Simulation summary

CoTiGe (#189), -3.6% uniaxial deformation along [11-20] / PBEsol / N(E) within ~0.2 eV of EF 0.743 states/eV per atom / maximum local spin moment 0.000 μ_B / strain energy 12.18 meV atom⁻¹ / tension-positive uniaxial stress -8.440 GPa
ZnAu₃ (#187) / HSE12s (remark: without LO-TO splitting) / ω_max(Γ) 192 cm^-1
GaAl₃Ag₄Sc₄ (#44) / MACE-MPA-0 (machine-learned potential) / enthalpy of formation -0.40 eV per atom
CuRhIrSi (#216) / PBEsol / enthalpy of formation -0.47 eV per atom
AlV₇ (#65) / PBEsol (remark: without LO-TO splitting) / ω_max(Γ) 406 cm^-1
lanthanum oxide (La₂O₃) (#167) / r2SCAN / enthalpy of formation -3.63 eV per atom [experiment: La2O3 (hexagonal, P-3m1): formation enthalpy -428.6 kcal/mol (298 K)]
ScAgMgTe₃ (#8) / PET-OMat-S (machine-learned potential) / volume 34.7 Å³/atom
Mg₂ZnCaO₄ (#25) / LDA / volume 10.1 Å³/atom
CdCaBr₂ (#166) / MS-PBEl (remark: doubtful: it relaxed to a cell whose proportions differ from the given one's by over 8%) / hole effective mass (harmonic mean over directions) 0.927 m₀
FeCo4Mn (P6/mmm), +2.4% uniaxial strain along [0001] / r2SCAN (remark: doubtful) / volume 11.8 Å³/atom
NbLuS₃O (#5) / r2SCAN (remark: doubtful) / orientationally averaged electronic relative permittivity εr,∞ 8.242 / directionally averaged long-wavelength refractive index 2.871
Pb₃Zn₃Se₅Te (#156) / PBEsol (remark: without LO-TO splitting) / ω_max(Γ) 215 cm^-1